the aqueous cleavage of the Si-H bond of Si-H on the dimer of a nine-atom cage cut from Si(100) and capped with H (a cluster model of silicon) by NH2O⁻ (microsolvated by 3 extra waters, 1 mol/L etchant, associative route) was studied in r2SCAN-D4/SMD//B3LYP-D4 (remark: this method missed its lab check), where its Gibbs energy of activation at 25 °C taken as the largest increase from the reactants or any preceding minimum equals 73.5 kJ mol⁻¹ and its log10(k_Eyring/s⁻¹) per bond at 25 °C with 1 mol/L etchant equals -0.1. Within PBE0-D3(BJ)/SMD//B3LYP-D4, the aqueous oxidation of the Ge-Si bond of GeH2-Si on an edge of a ten-atom cage cut from silicon and capped with H, as on a (100) face, with Si elsewhere (a cluster model of SiGe) by peracetic acid (3 further explicit waters, etchant at 1 mol/L, an alternative to the lowest path found, one-step oxidation) (remark: this method missed its lab check; ωB97M-V's barriers for Ge and SiGe are far above those from measured etch rates) is found to have a Gibbs energy of activation at 25 °C taken as the largest increase from the reactants or any preceding minimum of 104.6 kJ mol⁻¹. the breaking by HF₂⁻, in water, of the Ge-Ge bond of a corner Ge(OH)-Ge on a ten-atom germanium cage capped with H (a (111)-face cluster model of germanium) (3 extra explicit H2O, [etchant] = 1 M, associative alternative to the lowest pathway found) was studied in LC-ωPBE-D3(BJ)/SMD//B3LYP-D4 (remark: this method missed its lab check; rough, as a constrained structure stands in for a saddle; ωB97M-V's barriers for Ge and SiGe are far above those from measured etch rates), where its Gibbs energy of activation at 25 °C taken as the largest increase from the reactants or any preceding minimum equals 158.2 kJ mol⁻¹. Within ωB97M-V/C-PCM//B3LYP-D4, the Si(OH)-Si bond at a vertex of a ten-atom silicon cage with H caps, as on Si(111), under oxidation by ClO⁻ in water (with 3 more explicit water molecules and 1 mol dm⁻³ etchant, oxidation in more than one step, not the most favourable route found) (remark: this method missed its lab check; only the oxidant's O transfer was searched, and its Cl transfer may be much faster) is found to have a Gibbs energy of activation at 25 °C taken as the largest increase from the reactants or any preceding minimum of 49.5 kJ mol⁻¹. Within ωB97M-V/C-PCM//B3LYP-D4, the aqueous oxidation of the Si-B bond of SiH2(OH)-BH3⁻ (a cluster model of boron-doped silicon) by H2O2 with F⁻ (3 further explicit waters, etchant at 1 mol/L, its parts already together, one-step oxidation) (remark: this method missed its lab check; continuum solvation is poor at so high a charge) is found to have a Gibbs energy of activation at 25 °C taken as the largest increase from the reactants or any preceding minimum of 137.6 kJ mol⁻¹ and a decadic logarithm of the Eyring–Polanyi rate per bond in s⁻¹ at 25 °C with the pre-formed etchant complex at 1 mol dm⁻³ of -11.3. Within PBE0-D3(BJ)/SMD//B3LYP-D4, the aqueous cleavage of the Si-H bond of SiH2(OH)-H by OH⁻ (3 further explicit waters, etchant at 1 mol/L, associative path) (remark: this method missed its lab check) is found to have a Gibbs energy of activation at 25 °C taken as the largest increase from the reactants or any preceding minimum of 55.9 kJ mol⁻¹ and a log10(k_Eyring/s⁻¹) per bond at 25 °C with 1 mol/L etchant of 3.0. the aqueous reaction SiH(OH)₂-NHSiH₃ + H₃PO₄ + H₃O⁺ (Si–N cleavage, silicon nitride cluster model) (3 more waters included explicitly, 1 mol dm⁻³ etchant with its components already associated, proceeds associatively) was studied in r2SCAN-D4/SMD//B3LYP-D4 (remark: this method missed its lab check; ωB97M-V's Si-N barriers are far below those from measured etch rates), where its Gibbs energy of activation at 25 °C taken as the largest increase from the reactants or any preceding minimum equals 17.8 kJ mol⁻¹ and its decadic logarithm of the Eyring–Polanyi rate per bond in s⁻¹ at 25 °C with the pre-formed etchant complex at 1 mol dm⁻³ equals 9.7. Within ωB97M-V/C-PCM//B3LYP-D4, the wet-etch step in which aqueous HF₂⁻ cleaves SiH(OH)₂-H at the Si-H bond (microsolvated by 3 extra waters, 1 mol/L etchant, associative route) (remark: this method missed its lab check) is found to have a Gibbs energy of activation at 25 °C taken as the largest increase from the reactants or any preceding minimum of 52.5 kJ mol⁻¹ and a log10(k_Eyring/s⁻¹) per bond at 25 °C with 1 mol/L etchant of 3.6. Within ωB97M-V/C-PCM//B3LYP-D4, the Ge-O bond-breaking step in wet etching of GeO₂ (modeled by the Ge(OH)₃-OGe(OH)₃ cluster) by liquid water (pure water, 6 explicit water molecules added, via the associative pathway) (remark: this method missed its lab check) is found to have a Gibbs energy of activation at 25 °C taken as the largest increase from the reactants or any preceding minimum of 46.9 kJ mol⁻¹ and a log₁₀(k_TST/s⁻¹) per bond (pure H₂O, 25 °C) of 4.6. cleavage of W-O in WO₂(OH)-OWO₂OH by HOOC-COOH in water, WO₂(OH)-OWO₂OH being a cluster model of WO₃ (extra explicit H2O: 3, etchant: 1 mol/L, path: alternative to lowest found, mechanism: metal binds incoming group first) was studied in ωB97M-V/SMD//B3LYP-D4 (remark: this method missed its lab check; rough, as a constrained structure stands in for a saddle; the metal has fewer neighbors than in many solids, so may react far more easily than its film; the metal may hold too few waters; ωB97M-V's barriers on metals are below measured ones; forms with a further bridge, which can be much lower, were left out), where its Gibbs energy of activation at 25 °C taken as the largest increase from the reactants or any preceding minimum equals 43.6 kJ mol⁻¹. Within ωB97M-V/SMD//B3LYP-D4, Si-C bond breaking by the HF/H₃O⁺ pair in the water-solvated Si(OSiH₃)₂(OH)-CH₃ cluster model of a low-dielectric-constant organosilicate (microsolvated by 3 additional H2O, c(preassociated etchant) = 1 mol/L, competing associative path, not the lowest path found) (remark: this method missed its lab check) is found to have a Gibbs energy of activation at 25 °C taken as the largest increase from the reactants or any preceding minimum of 169.9 kJ mol⁻¹. Within r2SCAN-D4/SMD//B3LYP-D4, the aqueous cleavage of the Si-N bond of Si(OH)3-NHSi(NH2)3 (a cluster model of silicon nitride) by OH⁻ (3 further explicit waters, etchant at 1 mol/L, an alternative to the lowest path found, associative path) (remark: this method missed its lab check; ωB97M-V's Si-N barriers are far below those from measured etch rates) is found to have a Gibbs energy of activation at 25 °C taken as the largest increase from the reactants or any preceding minimum of 47.5 kJ mol⁻¹. Within LC-ωPBE-D3(BJ)/SMD//B3LYP-D4, HF₂⁻-induced splitting of Si(OH)₃-OSi(OH)₂F (SiO₂ model cluster) at its Si–O bond under aqueous conditions (3 extra explicit H2O, [etchant] = 1 M, associative alternative to the lowest pathway found) (remark: this method missed its lab check) is found to have a Gibbs energy of activation at 25 °C taken as the largest increase from the reactants or any preceding minimum of 52.8 kJ mol⁻¹. Within LC-ωPBE-D3(BJ)/SMD//B3LYP-D4, the reaction of HCl with the tin silicate model compound SnF₃-OSi(OH)₃ to break the Sn–O bond under aqueous conditions (via initial addition of the incoming ligand to the metal, 1 M etchant as a preformed complex, 3 added explicit waters) (remark: this method missed its lab check; the metal has fewer neighbors than in many solids, so may react far more easily than its film; the metal may hold too few waters; ωB97M-V's barriers on metals are below measured ones; forms with a further bridge, which can be much lower, were left out) is found to have a Gibbs energy of activation at 25 °C taken as the largest increase from the reactants or any preceding minimum of 49.4 kJ mol⁻¹ and a decadic logarithm of the Eyring–Polanyi rate per bond in s⁻¹ at 25 °C with the pre-formed etchant complex at 1 mol dm⁻³ of 4.1. Within PBE0-D3(BJ)/SMD//B3LYP-D4, Si–Si bond cleavage in the silicon cluster model SiH₃-SiH₃ by HF₂⁻ in aqueous solution (2 extra explicit H2O, [etchant] = 1 M, associative alternative to the lowest pathway found) (remark: this method missed its lab check) is found to have a Gibbs energy of activation at 25 °C taken as the largest increase from the reactants or any preceding minimum of 98.5 kJ mol⁻¹. the aqueous reaction in which a water molecule cleaves the B-O bond of B(OH)₂-OSi(OH)₃ (model cluster for borosilicate glass) (pure water, 4 explicit water molecules added, via the associative pathway) was studied in ωB97M-V/SMD//B3LYP-D4 (remark: this method missed its lab check), where its Gibbs energy of activation at 25 °C taken as the largest increase from the reactants or any preceding minimum equals 55.9 kJ mol⁻¹ and its log₁₀(k_TST/s⁻¹) per bond (pure H₂O, 25 °C) equals 3.0. Within LC-ωPBE-D3(BJ)/SMD//B3LYP-D4, the aqueous cleavage of the Ge-O bond of Ge(GeH3)(OH)2-OGeH3 (a cluster model of germanium's native oxide) by HF with H3O⁺ (3 further explicit waters, etchant at 1 mol/L, its parts already together, an alternative to the lowest path found, associative path) (remark: this method missed its lab check) is found to have a Gibbs energy of activation at 25 °C taken as the largest increase from the reactants or any preceding minimum of 29.0 kJ mol⁻¹. Within LC-ωPBE-D3(BJ)/SMD//B3LYP-D4, wet H₃PO₄ + H₃O⁺ etching of the Si–O bond in Si(OH)₂–O of the cyclic strained-SiO₂ model Si(OH)₂O(SiH₂O)₂, aqueous (microsolvated by 3 additional H2O, c(preassociated etchant) = 1 mol/L, competing associative path, not the lowest path found) (remark: this method missed its lab check) is found to have a Gibbs energy of activation at 25 °C taken as the largest increase from the reactants or any preceding minimum of 74.5 kJ mol⁻¹. Within r2SCAN-D4/SMD//B3LYP-D4, Si–O bond rupture in SiF₃-OH on reaction with H₃PO₄ in aqueous medium (microsolvated by 3 extra waters, 1 mol/L etchant, associative route) (remark: this method missed its lab check; rough, as its top isn't a saddle) is found to have a Gibbs energy of activation at 25 °C taken as the largest increase from the reactants or any preceding minimum of 36.6 kJ mol⁻¹ and a log10(k_Eyring/s⁻¹) per bond at 25 °C with 1 mol/L etchant of 6.4. the aqueous cleavage of the Si-Si bond of Si(OH)3-SiF3 (a cluster model of silicon) by water (3 further explicit waters, in pure water, an alternative to the lowest path found, associative path) was studied in LC-ωPBE-D3(BJ)/SMD//B3LYP-D4 (remark: this method missed its lab check), where its Gibbs energy of activation at 25 °C taken as the largest increase from the reactants or any preceding minimum equals 68.9 kJ mol⁻¹. GeH(SiH₃)(OH)-SiH₃ Ge-Si bond oxidation by peracetic acid (PAA) with HF in water, cluster model of SiGe (3 more H2O in the explicit shell, preassociated etchant at 1 mol/L, alternative to the lowest route, oxidation via several elementary steps) was studied in ωB97M-V/C-PCM//B3LYP-D4 (remark: this method missed its lab check; ωB97M-V's barriers for Ge and SiGe are far above those from measured etch rates), where its Gibbs energy of activation at 25 °C taken as the largest increase from the reactants or any preceding minimum equals 83.5 kJ mol⁻¹. Within ωB97M-V/C-PCM//B3LYP-D4, HF-induced Si-Cl cleavage in Si(SiH₃)₃-Cl (halogen-etched Si cluster model, aqueous) (microsolvated by 4 extra waters, 1 mol/L etchant, associative route) (remark: this method missed its lab check) is found to have a Gibbs energy of activation at 25 °C taken as the largest increase from the reactants or any preceding minimum of 47.1 kJ mol⁻¹ and a log10(k_Eyring/s⁻¹) per bond at 25 °C with 1 mol/L etchant of 4.5. Si(OH)₃–OSi(OSiH₃)₃ + H2O (aqueous Si–O cleavage assisted by H₃PO₄, SiO₂ cluster model) (3 extra explicit H2O, [etchant] = 1 M, associative alternative to the lowest pathway found) was studied in r2SCAN-D4/SMD//B3LYP-D4 (remark: this method missed its lab check), where its Gibbs energy of activation at 25 °C taken as the largest increase from the reactants or any preceding minimum equals 61.6 kJ mol⁻¹. H₃PO₄ attack on a Ge(OGeH₃)₂(OH)-OGeH₃ cluster representing GeO₂ with Ge–O bond rupture in aqueous medium (microsolvated by 3 extra waters, 1 mol/L etchant, associative route) was studied in PBE0-D3(BJ)/SMD//B3LYP-D4 (remark: this method missed its lab check), where its Gibbs energy of activation at 25 °C taken as the largest increase from the reactants or any preceding minimum equals 38.8 kJ mol⁻¹ and its log10(k_Eyring/s⁻¹) per bond at 25 °C with 1 mol/L etchant equals 6.0. aqueous OH⁻ attack on the Si-H bond of the silicon native oxide model cluster Si(OSiH₃)₂(SiH₃)-H in the presence of N(CH₃)₄⁺ (3 more waters included explicitly, 1 mol dm⁻³ etchant with its components already associated, proceeds associatively) was studied in r2SCAN-D4/SMD//B3LYP-D4 (remark: this method missed its lab check), where its Gibbs energy of activation at 25 °C taken as the largest increase from the reactants or any preceding minimum equals 30.5 kJ mol⁻¹ and its decadic logarithm of the Eyring–Polanyi rate per bond in s⁻¹ at 25 °C with the pre-formed etchant complex at 1 mol dm⁻³ equals 7.5. Within PBE0-D3(BJ)/SMD//B3LYP-D4, the aqueous oxidation of the Si-Si bond of SiF-Si at a corner of a ten-atom cage cut from silicon and capped with H, as on a (111) face (a cluster model of silicon) by H2O2 with F⁻ (stepwise oxidation by 1 molar preassociated etchant with 3 added explicit waters) (remark: this method missed its lab check) is found to have a Gibbs energy of activation at 25 °C taken as the largest increase from the reactants or any preceding minimum of 69.0 kJ mol⁻¹ and a decadic logarithm of the Eyring–Polanyi rate per bond in s⁻¹ at 25 °C with the pre-formed etchant complex at 1 mol dm⁻³ of 0.7. Within ωB97M-V/SMD//B3LYP-D4, the aqueous cleavage of the Si-O bond of Si(OH)3-OSi(CH3)3 (a cluster model of a silylated oxide or low-k film) by HF (3 further explicit waters, etchant at 1 mol/L, associative path) (remark: this method missed its lab check) is found to have a Gibbs energy of activation at 25 °C taken as the largest increase from the reactants or any preceding minimum of 62.7 kJ mol⁻¹, a log10(k_Eyring/s⁻¹) per bond at 25 °C with 1 mol/L etchant of 1.8 and a log10 k_Eyring (second order, per bond, k in L mol⁻¹ s⁻¹, dilute limit, 25 °C) of 1.8. Within PBE0-D3(BJ)/SMD//B3LYP-D4, the aqueous cleavage of the Si-Si bond of Si(OSiH3)2(SiH3)-SiH3 (a cluster model of silicon under its native oxide) by F⁻ (3 further explicit waters, etchant at 1 mol/L, associative path) (remark: this method missed its lab check; B3LYP-D4 and ωB97M-V disagree, so the saddle may be misplaced) is found to have a Gibbs energy of activation at 25 °C taken as the largest increase from the reactants or any preceding minimum of 70.7 kJ mol⁻¹ and a log10(k_Eyring/s⁻¹) per bond at 25 °C with 1 mol/L etchant of 0.4. hydrolytic Ge–O scission in aqueous acid (H₃O⁺) of the GeF₃-OSiH₃ cluster representing the oxide of SiGe (microsolvated by 3 extra waters, 1 mol/L etchant, associative route) was studied in r2SCAN-D4/SMD//B3LYP-D4 (remark: this method missed its lab check), where its Gibbs energy of activation at 25 °C taken as the largest increase from the reactants or any preceding minimum equals 51.0 kJ mol⁻¹ and its log10(k_Eyring/s⁻¹) per bond at 25 °C with 1 mol/L etchant equals 3.9. H₃O⁺-assisted scission of the Hf–O bond of Hf(OH)₃–OY(OH)₂(H₂O), a cluster model of doped or mixed HfO₂, by HF in aqueous solution (via initial addition of the incoming ligand to the metal, 1 M etchant as a preformed complex, 3 added explicit waters) was studied in r2SCAN-D4/SMD//B3LYP-D4 (remark: this method missed its lab check; the metal has fewer neighbors than in many solids, so may react far more easily than its film; the metal may hold too few waters; ωB97M-V's barriers on metals are below measured ones; forms with a further bridge, which can be much lower, were left out), where its Gibbs energy of activation at 25 °C taken as the largest increase from the reactants or any preceding minimum equals 44.7 kJ mol⁻¹ and its decadic logarithm of the Eyring–Polanyi rate per bond in s⁻¹ at 25 °C with the pre-formed etchant complex at 1 mol dm⁻³ equals 5.0. Within ωB97M-V/C-PCM//B3LYP-D4, the aqueous cleavage of the W-O bond of WO2(OH)-OWO2OH (a cluster model of WO3) by acid hydrolysis with H3O⁺ (4 further explicit waters, etchant at 1 mol/L, hydrolysis) (remark: this method missed its lab check; the vibrations don't confirm a saddle; the metal has fewer neighbors than in many solids, so may react far more easily than its film; the metal may hold too few waters; ωB97M-V's barriers on metals are below measured ones; forms with a further bridge, which can be much lower, were left out) is found to have a Gibbs energy of activation at 25 °C taken as the largest increase from the reactants or any preceding minimum of 50.8 kJ mol⁻¹ and a log10(k_Eyring/s⁻¹) per bond at 25 °C with 1 mol/L etchant of 3.9. the Si(OH)₂F-GeH₃ + CH3C(O)OOH reaction in water (Si-Ge bond oxidation, cluster model of SiGe) (reactants plus 3 explicit H2O, etchant conc. 1 M, multistep oxidative route) was studied in PBE0-D3(BJ)/SMD//B3LYP-D4 (remark: this method missed its lab check; ωB97M-V's barriers for Ge and SiGe are far above those from measured etch rates), where its Gibbs energy of activation at 25 °C taken as the largest increase from the reactants or any preceding minimum equals 54.6 kJ mol⁻¹ and its log10(k_Eyring/s⁻¹) per bond at 25 °C with 1 mol/L etchant equals 3.2.